Computed values

Crystal & Symmetry & Case & Functional & Remark & Surface energy γ [J m-2] \\
\hline
Zr2Pt2Ga(100) surface & C2/c & 4.4 Å film & DFT (LDA) & doubtful: it includes the strain energy of another functional's geometry & 2.21 \\
SrAg2GaSi(100) surface & I4mm & 4.4 Å film & SOGGA & - & 1.05 \\